{"compound": "ScTaFe3Pt3", "space_group": "P-4m2", "system": "-1% biaxial strain in the (001) plane", "method": "DFT (PBE)", "average DOS within approximately ±0.2 eV of the Fermi level [states/eV per atom]": 0.584, "spin polarisation in the vicinity of the Fermi level [%]": -84.62, "maximum site-projected spin moment [μ_B]": 2.283, "strain energy per atom [meV/atom]": 2.577, "average in-plane normal stress (+ tensile, − compressive) [GPa]": -2.962}